With HSE06, we obtain for CsKNa2Mg4P4 (space group I4mm, #107) a density of 2.377 g/cm^3, an average nearest-neighbor distance ⟨d_NN⟩ of 2.839 Å, a lattice parameter along the a axis of 6.162 Å, a length of lattice vector c of 16.16 Å and a ⟨d⟩ from the P site to its 4 NNs of 2.612 Å.

Calculations on Ir2NiCuAl4 (space group Amm2, #38) with r2SCAN+rVV10 yield an E_f of -0.73 eV/atom.

Calculations on FePt3Ni4 (space group Immm, #71) with MS-B86bl yield a net magnetization of 0.94 Bohr magnetons per atom.

Calculations on TiTaNiCu2 (space group P4/nmm, #129) (biaxially strained by -1.2% in the (110) plane) with r2SCAN yield an average volume per atom of 13.4 Å^3/atom.